Computed values

Task: estimate the PET-MAD-S 1.6 (machine-learned potential) result for TaNbW2S2O6 (Cm) (remark: doubtful: the cell and its end members may not have kept one structure).
Answer: mixing energy relative to TaNbW2O8 and TaNbW2S8 in the Cmm2 structure 171.0 meV/atom